Computed values

triclinic C₁₅H₁₆O₂S in P-1, triclinic by r²SCAN+rVV10 → mean Bader charge (C) 0.07 e, mean Bader charge (H) 0.07 e, mean Bader charge (O) -1.20 e, mean Bader charge (S) 0.29 e
hexagonal nickel carbodiimide (NiCN₂) in P6₃/mmc, hexagonal by r2SCAN → mean Bader charge (Ni) 1.21 e, mean Bader charge (C) 1.76 e, mean Bader charge (N) -1.49 e